When CO2 in Fm-3m is calculated with DFT (PBEsol) (remark: doubtful: it includes the strain energy of another functional's geometry), the E − E(P42/mnm) is 3480 meV/atom. When HgTe in F-43m is calculated with DFT (r2SCAN), the E − E(P42/mnm) is -46.17 meV/atom.